First-principles data

Compound  Space group  System  Method  Remark  Result
IrSbTe  P213  Si_Sb defect, 1/8 substitution  SevenNet-0 (machine-learned potential)  -  substitutional energy 0.08 eV
Mo8TaTi3  Immm  (001) facet, 14.3 Å slab  r²SCAN  -  WF 4.12 eV
Mn2AsSb  P-6m2  (11-20) facet, 3.7 Å slab  GGA-PBEsol  -  E_surf 0.83 J/m^2
AuIr2Si2  I4/mmm  (101) facet, 6.9 Å slab  r²SCAN  -  WF 4.50 eV
SrNi2Ga2  Fddd  (010) surface, 7.8 Å film  r²SCAN  -  density of electronic states g(E) within roughly 0.2 eV on either side of the Fermi level 0.574 states/eV per atom
BaN6 (barium azide)  P21/m  (010) facet, 10.8 Å slab  DFT-LDA  -  ionisation energy 5.57 eV
Au3Ca4Sb  I4/mmm  V_Au^{×} defect (14-fold site), 32-atom simulation cell, with respect to the elemental phases  r²SCAN  -  energy of formation 1.00 eV
HgCdMg2Se4  P3m1  -  N12  doubtful  mean electronic dielectric constant ε∞ 7.794; mean long-wavelength refractive index 2.792
Ga4AgSr2Ge3  C222  Si_Ga defect (site 2 of 3), 1/12 substitution  GGA-PBEsol  -  density of electronic states g(E) within roughly 0.4 eV on either side of the Fermi level 0.330 states/eV per atom
In2Ti2O7  C2/m  (110) surface, 15.6 Å film  WC  -  calculated band gap Eg 2.81 eV
W2MoS4Te2  -  neutral Te-on-S antisite (site 4 of 4) in a sheet, 27-atom cell  vdW-DF3-opt2  doubtful  conduction band minimum below the vacuum level 3.61 eV
W3Ti  Fm-3m  (110) facet, 6.7 Å slab  HSE  -  density of electronic states g(E) within roughly 0.2 eV on either side of the Fermi level 0.771 states/eV per atom
Cu2Ag  Cm  Co_Cu defect (site 3 of 6), 1/24 substitution  GGA-PBEsol  -  density of electronic states g(E) within roughly 0.4 eV on either side of the Fermi level 0.373 states/eV per atom; spin polarisation near the Fermi level -17.78 %; total spin magnetic moment of the cell 1.351 Bohr magnetons; maximum atom-resolved spin moment 1.400 Bohr magnetons
VMoTe4  Cm  -  r²SCAN+D3(BJ)  -  average volume per atom 24.6 Å³ per atom
WTiSi  Pnma  V_Si^{×} defect, 24-atom simulation cell, with respect to the elemental phases  PET-OMAD-S (machine-learned potential)  -  energy of formation 3.69 eV
GeSi3  P3m1  V_Si^{×} defect (site 4 of 6), 32-site supercell  HSE  -  calculated electronic gap between occupied and empty levels 0.000 eV
Ti5Pt4Pd  P4/mmm  -  r²SCAN  -  formation energy per atom -0.88 eV atom⁻¹
La2Cu9Mn3P7  P-6  -  PBEsol+DMFT  not the ground state  largest paramagnetic-state d-shell local moment at long times 3.703 Bohr magnetons; maximum equal-time d-shell moment 3.818 Bohr magnetons
VBaF6  R-3m  -  r²SCAN  -  calculated largest Eg near the Fermi energy 2.847 eV; calculated electronic gap between occupied and empty levels 0.742 eV
Sr3Ta2O8  R-3m  -  r²SCAN  -  optical absorption threshold at 10 per micron 6.083 eV; reflectance at 589 nm 10.20 %; n(589 nm) 1.938; extinction coefficient k at 589 nm 0.000; n(193 nm) 2.973
Sn3Mg  I4/mmm  V_Mg^{×} defect, 32-site supercell  BEEF-vdW  -  density of electronic states g(E) within roughly 0.4 eV on either side of the Fermi level 0.542 states/eV per atom
SnAu4Y  P4/mmm  (101) facet, 13.5 Å slab  HSEsol  -  WF 4.57 eV
Hf6C5  R-3m  Nb substituting for Hf (site 2 of 3), 1 in 18  HISS  -  density of electronic states g(E) within roughly 0.4 eV on either side of the Fermi level 0.318 states/eV per atom
VSn2S4Se2  C2/m  sheet, 1 layer  DFT-LDA  doubtful: it includes the strain energy of another functional's geometry  formation energy per atom -0.50 eV atom⁻¹
PbCaTeS  P4/mmm  -  MACE-MPA-0 (machine-learned potential)  -  bulk modulus B0 45 GPa
Bi2Sn2Cu3Au  P3m1  V_Bi^{×} defect (next to 3 Au and 3 Cu), 32-atom simulation cell, with respect to the elemental phases  PET-OMat-S (machine-learned potential)  -  energy of formation 0.73 eV
PdRb2H4  I4/mmm  -  HSE  -  bulk modulus B0 14 GPa
MnMg3O4  Cmmm  -  DD-RSH-CAM  -  calculated largest Eg near the Fermi energy 5.968 eV; calculated electronic gap between occupied and empty levels 5.968 eV; maximum atom-resolved spin moment 4.509 Bohr magnetons
AlLiRb2F6  P-3m1  (11-20) facet, 8.8 Å slab  HSE  -  conduction band minimum below the vacuum level 1.48 eV
layered lithium niobite  -  Sc_Nb defect, 1/8 substitution  GGA-PBEsol  doubtful  substitutional energy -0.43 eV
Y4AsTe3  I4/mmm  -  GGA-PBEsol  -  C33 155.3 GPa; C44 16.92 GPa; Poisson's ratio νH in the Hill approximation 0.295; longitudinal sound velocity vl (polycrystalline) 4.292 km/s; transverse elastic wave velocity in the polycrystal 2.314 km/s; ΘD (elastic) 256.0 K
Na3TeH  P63/mmc  S_Te defect, 1/6 substitution  RS-DDH  -  calculated largest Eg near the Fermi energy 3.854 eV; calculated electronic gap between occupied and empty levels 3.854 eV